Simulation summary

HfZrNi4B4 (Cmmm, no. 65) / vdW-DF (remark: doubtful: it includes the strain energy of another functional's geometry) / mixing enthalpy with respect to I4/mmm HfNi2B2 and I4/mmm ZrNi2B2: 0.127 meV atom⁻¹